Simulation summary

## TiTa₅W₆(001) surface (space group Immm, orthorhombic), 6.8 Å film
MACE-MPA-0 (machine-learned potential) results
surface energy: 2.9 J/m2